Calculated properties

Compound	Symmetry	System	Theory	Calculated VBM–CBM gap [eV]
enargite-type Cu3PS4	-	-1.5% biaxial strain parallel to (010), zero out-of-plane strain	B3PW91	2.68
PtIr3	Cmmm	-	HISS	0.00